compound; space group; method; remark; NaH4AsO5–NaH4PO5 mixing energy (P21/m endmembers as reference) [meV atom⁻¹]
Na2H8AsPO10; Pm; HSE06; doubtful: it includes the strain energy of another functional's geometry; 0.694